## silver interstitial in amorphous InGaZnO4, charge: +1, configurational average over supercells
r2SCAN results
remark: a learned potential made the glass
QTAIM charge of Ag at the start of migration: 0.60 e
initial-state total magnetic moment for migration: 0.0 μB
NN distance of Ag (initial state, IS, of the migration path): 2.23 angstrom
lattice strain energy of the amorphous network before the migration jump: 0.76 eV

## cubic HfC [Fm-3m, #225], Ag diffusing interstitially
r2SCAN results
Bader charge on Ag in the most stable configuration: -0.77 e
local magnetic moment on Ag in the most stable configuration: 0 μB
defect relaxation volume in the ground state: 26.8 Å^3
shortest Ag-C distance in the lowest-energy state: 2.50 angstrom
shortest Ag-Hf distance in the lowest-energy state: 2.55 angstrom